| formula | symmetry | system | theory | remark | result | experiment |
|---|---|---|---|---|---|---|
| SnMgO2 | Imma, No. 74 | uniaxially strained by -3.6% along [010] | LAK | - | mean electron mass 1.13 electron masses | - |
| TiMnLa2O6 | Fm-3m, No. 225 | - | DFT (r2SCAN) | - | net moment 0.49 μB per atom | - |
| Y2O3 | P6/mmm | - | revPBE | - | calculated smallest direct gap 2.306 eV | Y2O3 (Ia-3): band gap 5.6 eV (approximate value) |
| ordered Sn0.75Si0.25C | P-43m, No. 215 | (001) plane strained biaxially by +1.2% | DFT-PBE | - | density 6.013 g/cm³; mean distance to the nearest neighbour 2.044 Å; shortest distance from Si to its first shell of neighbours 1.950 Å; longest distance from Si to its first shell of neighbours 1.950 Å; strain normal to the (001) plane -1.025 % | - |
| ordered Pb3Cd0.5Zn0.5Se4 | P2/m, No. 10 | - | DFT-PBE | - | volume 28.1 Å³ per atom | - |
| AlDy3N | Pm-3m, No. 221 | - | DFT-PBE | - | calculated band gap 0.00 eV | - |
| ordered Zr0.75Ti0.25O2 | I-42m, No. 121 | at the lattice parameters of HfZr3O8 | DFT-PBE | - | mean distance to the nearest neighbour 1.996 Å; mean distance from the Ti site to its 4 nearest neighbours 1.869 Å | - |
| ordered Ba0.5Sr0.5HfO3 | P4/mmm, No. 123 | +1.5% biaxial strain parallel to (110), zero out-of-plane strain | DFT-PBEsol | - | energy relative to the unstrained cell 7.441 meV/atom; mean in-plane stress, positive in tension 5.782 GPa | - |
| KSrCO3F | P-6m2 | +1.5% uniaxial strain along [0001] | DFT-PBEsol | without LO-TO splitting | top optical phonon 1430 cm⁻¹ | - |
| ordered Si0.5Ge0.5 | P6_3/mmc, No. 194 | - | HSE06@PBE | - | calculated band gap 0.99 eV | Si0.5Ge0.5 (alloy, amorphous): optical gap 1.45 eV (film, hydrogenated a-Si,Ge:H, about 50 at.% Ge, glow discharge, Tauc plot) |
| cubic AlLaO3 | - | uniaxially strained by -1.5% along [111] | DFT-PBEsol | - | lowest optical phonon at the zone centre (negative if imaginary) 150.9 cm⁻¹ | - |
| Al2YLaO6 | R32, No. 155 | - | DFT-PBEsol | - | calculated band gap 4.49 eV | - |